Formula & Symmetry & System & Functional & Remark & Result \\
\hline
YIn$_2$N$_3$ & Immm, orthorhombic & lattice parameters set to YSc$_2$N$_3$ values & PBEsol & - & calculated smallest direct gap 0.807 eV \\
TiNb$_2$Mo$_5$ & Cm, monoclinic & (001) plane strained biaxially by -2.4% & SCAN & - & density of states within about 0.2 eV of the Fermi level 0.620 states/eV per atom \\
ordered In$_{0.5}$Al$_{0.5}$YN$_2$ & P3m1, trigonal & (0001) plane strained biaxially by -1% & SCAN & - & calculated band gap 1.50 eV \\
aluminum hydride & R-3c, rhombohedral & (0001) plane strained biaxially by -2.4% & PBEsol & without LO-TO splitting & top optical phonon 1934 cm-1 \\
TaSbO$_5$ & P1, triclinic & ordering with P1 symmetry, 67% of pairs unlike & PBEsol & doubtful & hole mass (harmonic mean over directions) 2.265 m_e \\
BaPbHf2O6 & P4/mmm & -1.6% biaxial strain in the (001) plane & r2SCAN+SOC & - & mean electron mass 0.92 m_e \\
TiNbRu2 & Fm-3m & - & r²SCAN & - & bulk modulus 241 GPa \\
Sr$_2$TiBiO$_6$ & P4/mmm, tetragonal & - & SevenNet-0 (machine-learned potential) & without LO-TO splitting & top optical phonon 719 cm-1 \\
ordered LaNi$_4$In$_{0.5}$Ga$_{0.5}$ & P-6m2, hexagonal & - & PBE & doubtful: the average over energy may be far from the value at the Fermi level itself, and can even change the other way & density of states within about 0.4 eV of the Fermi level 0.710 states/eV per atom \\
ordered Hf$_{0.2}$Zr$_{0.8}$O$_2$ & R-3m, rhombohedral & 20 GPa & PBEsol & - & hole mass (harmonic mean over directions) 0.702 m_e \\
Sc2Ge2Te5 & P-3m1 & - & MACE-MPA-0 (machine-learned potential) & doubtful: it includes the strain energy of another functional's geometry & energy of formation -0.68 eV/atom \\
cubic perovskite barium metaplumbate & - & - & r²SCAN & - & density of states within about 0.2 eV of the Fermi level 0.232 states/eV per atom \\